With LAK, we obtain for ordered Hf0.5Ti0.5Se2 in Pc an average electron effective mass of 0.85 mₑ.

Calculations on a 2D sheet of PtSSe with DFT-LDA (remark: doubtful) yield a CBM depth below vacuum of 5.0 eV.

With PBE+D3(BJ), we obtain for ordered GaTe0.5Se0.25S0.25 in P3m1 ((0001) biaxial strain, ε∥ = +2.4%, ε⊥ = 0) a lowest zone-centre optic mode frequency (negative when imaginary) of 18.35 1/cm.

Calculations on α-GeTe in R3m with PET-OMat-S (machine-learned potential) (remark: without LO-TO splitting) yield a highest phonon wavenumber at q = 0 (without LO–TO splitting) of 147 1/cm. As measured, it has a highest zone-centre phonon of 140 cm⁻¹ (rhombohedral, A1 mode, Raman).